Simulation summary

compound & symmetry & theory & Bi quadrupolar coupling magnitude [MHz] & highest Bi NQR frequency [MHz] \\
\hline
Bi2Ga2In7 & C2/m & DFT (r2SCAN) & 198 & 33.0 \\